Simulation summary

interstitial H near the interface of HfO2/SiO2 on Si0.75Ge0.25(001) strained to Si, 1.4 Å into the amorphous SiO2 from interface 1, the upper (001) face of Si0.75Ge0.25 against SiO2, bonded to 2 Si at charge +1, bonded to 1 Si at charge -1 / HISS (remark: one site in one model; its rebonding leaves an atom further out short of a bond; its depth differs with its charge; the same calculation in HSE06 missed its lab check) / disproportionation energy U_eff for 2 D^q → D^(q+1) + D^(q−1), q = 0 0.45 eV
wurtzite AlN (P63mc), Si on Al's site next to Ti on Al's site, charge +1, spin 1/2, about C1 symmetry, nucleus: Ti with 4 N at 1.95 to 2.06 Å, part of the defect and with the most spin / r²SCAN on HSE06 geometries (remark: transition-metal guests' couplings missed their lab check; the orbital term is left out, and may be large; in a test radical the isotropic part was over 25% off the all-electron value) / axial component of the ⁴⁷Ti hyperfine tensor, (A∥ − a_iso)/2 14.3 MHz
Zn substituting for Si near the a-SiO2/a-InGaZnO4 interface, 1.1 Å into the amorphous SiO2 from interface 1, at a site bonded to 4 O / DFT-HSE06 (remark: one site in one model; a metastable level; includes a wider rearrangement of the stack; involves a charge at which the stack's own anions bond to each other; not converged with the cell's size; this method missed its lab check; includes rebonding) / configuration coordinate displacement ΔQ for the 0/-1 transition 25.3 amu^½ Å
Y2O3 with an amorphous structure, one N2 molecule, at one cell's bottleneck, centred 1.82 Å from the nearest atom of the undisturbed glass, closest contact N to O 2.18 Å / r²SCAN+rVV10 (remark: a learned potential made the glass; bonds of the glass change; the gas is partly an ion, which semilocal DFT favours; a lower path may be missing) / length of the diffusive jump over the energy barrier 0.9 Å / max. net displacement of a matrix atom in the diffusion jump 0.6 Å / single-hop migration barrier from the shallower site (coarser settings) 0.30 eV / energy barrier for that single jump from its lower-energy side at coarser settings 0.37 eV